[HSE06] tetragonal ordered PdGe0.4Si0.6 (P4/mmm): density of states within about 0.2 eV of the Fermi level = 0.360 states/eV per atom
[PBE0] Be3Zn2Se2Te3 (R3m): calculated band gap = 2.7 eV